DFT-r2SCAN predicts that an oxygen vacancy in a stack of (001)-oriented monoclinic HfO2 between two TiN(111) electrodes (2.1 Å from the outermost atomic plane of the electrode at interface 1, coordinated by 2 Hf and 1 Ti, 6.3×10¹³ cm⁻²) (remark: one site in one model; not checked against measurements) has a defect formation energy at the electrode Fermi level, referenced to O2 molecules of 5.99 eV, an E_scav of this O onto an interior N site of the electrode, that N pushed towards or into the interface (negative = favourable) of 5.92 eV, an oxygen scavenging energy of this site, with the O filling an existing N vacancy of the electrode (negative = favorable) of 1.15 eV and a ΔE_seg of O from this site to the nearer interface (negative = favourable) of 0.65 eV. LAK predicts that O vacancy in monoclinic ZrO2(010) stack with TiN(001) electrodes and 5.5 extra O per nm² (in the m-ZrO2 dielectric, 6.7 Å from the terminating plane of the electrode at interface 1, first shell of 3 Zr, density per area 9.2×10¹³ cm⁻²) (remark: one site in one model; a lone defect's would differ; not checked against measurements) has a defect formation energy at the electrode Fermi level, referenced to O2 molecules of 5.70 eV, an E_scav of this O onto an interior N site of the electrode, that N pushed towards or into the interface (negative = favourable) of 5.01 eV, an oxygen scavenging energy of this site, with the O filling an existing N vacancy of the electrode (negative = favorable) of 0.97 eV and a ΔE_seg of O from this site to the nearer interface (negative = favourable) of 3.84 eV.